DFT results

Formula; Space group; Case; Theory; Calculated band gap [eV]
Zn2CaP2; P-3m1; -3% biaxial strain in the (0001) plane; HSE06@PBE; 1.62
SnCdTeO6; P312; -; HSE; 3.31